| Formula | Symmetry | Functional | Volume [Å³/atom] |
|---|---|---|---|
| tetragonal AgSn4 | P4/nbm | r2SCAN | 25.9 |
| tetragonal Nb2PtGa | P4/mmm | r2SCAN | 16.3 |